Crystal, System, Functional, Remark, Result
gas-phase oxidative addition Pt(acac)2 + CH3OH → PtH(CH3O)(acac)2, acac: acetylacetonate, ωB97X-D3(BJ), -, entropy change of the reaction at 298 K and 1 bar -159.1 J/(mol K); zero-point vibrational energy contribution to the heat of reaction 0.7 kJ mol⁻¹
gas-phase reaction RuH2(PF3)4 → RuH(PF3)4 + H, -, PBE0-D3(BJ), not checked against measurements, entropy change of the reaction at 298 K and 1 bar 122 J/(mol K)